Calculated properties

formula & space group & system & functional & remark & result \\
\hline
Ta$_3$RhO$_8$ & P2/m & - & MACE-MPA-0 (machine-learned potential) & - & bulk modulus B$_0$ 112 GPa \\
Zn$_4$Pb$_4$S$_7$Se & Cm & - & GGA-PBEsol & - & m$_h$* (harmonic average over directions) 0.684 mₑ \\
CoSeO3F & No. 14 & - & PBE+U & - & lattice parameter along the a axis 4.932 angstrom; unit-cell edge length b 5.284 angstrom; lattice constant c 12.50 angstrom; interaxial angle β in the conventional cell 107.0 deg \\
In$_2$GaAlN$_4$ & No. 82 & - & GFN1-xTB (tight binding) & - & volume per atom 14.7 Å³ per atom \\
ScBN2 & P3m1 & - & GGA-PBEsol & - & volume per atom 9.9 Å³ per atom \\
ZnMgSi$_2$N$_4$ & P2$_1$ & -0.8% [100] uniaxial strain & GGA-PBEsol & - & volume per atom 10.4 Å³ per atom \\
ZnCdSe$_2$ & P6$_3$mc & - & PET-MAD-S 1.6 (machine-learned potential) & - & lowest zone-center optical phonon frequency (negative if imaginary) 30.04 cm⁻¹ \\
Pt$_3$Rh$_2$Fe$_2$Ti & Ibam & - & GGA-PBE & - & calculated k-mesh bandgap (can be wider than the actual bandgap, values under 0.1 eV given as 0) 0.00 eV \\
AgMo & Cmmm & [001] axis strained by +2%, remaining dimensions unchanged & GGA-PBE & without LO-TO splitting & maximum zone-center phonon frequency (no LO-TO splitting) 182 cm⁻¹ \\
Pb$_2$SiGe$_3$ & Cm & - & PET-OMat-S (machine-learned potential) & without LO-TO splitting & maximum zone-center phonon frequency (no LO-TO splitting) 341 cm⁻¹ \\
CuAgRbBr$_4$ & P4$_2$/mmc & ε$_{biax}$ = +2% in the (100) plane & GGA-PBEsol & - & DOS near E$_F$ (about ±0.4 eV) 0.201 states/eV per atom; strain energy 2.272 meV atom⁻¹; average in-plane stress (tensile positive) 0.487 GPa \\
IrO$_2$ & - & 2D sheet, +1% in-plane biaxial strain & vdW-DF & - & DOS near E$_F$ (about ±0.2 eV) 0.926 states/eV per atom; strain energy 3.720 meV atom⁻¹; mean in-plane 2D stress (positive = tensile) 1.849 N/m \\
h-Al$_2$Ti & - & +2% [010] uniaxial strain & r²SCAN & - & DOS near E$_F$ (about ±0.2 eV) 0.410 states/eV per atom; strain energy 3.765 meV atom⁻¹; applied uniaxial stress (σ > 0 for tension) 3.871 GPa \\
Co4HfZrSi4 & C2/m & +3% uniaxial strain along [100], other dimensions held & GGA-PBEsol & - & avg. NN distance r$_{NN}$ 2.355 angstrom; shortest center-to-vertex distance in the Co coordination polyhedron 2.225 angstrom; distance from cobalt to the furthest atom in its first coordination sphere 2.251 angstrom \\
Cd3Zn3S5Se & Pmm2 & - & PET-MAD-S 1.6 (machine-learned potential) & without LO-TO splitting & maximum zone-center phonon frequency (no LO-TO splitting) 282 cm⁻¹ \\
Ni$_2$Pd & Immm & - & GGA-PBEsol & without LO-TO splitting & maximum zone-center phonon frequency (no LO-TO splitting) 241 cm⁻¹ \\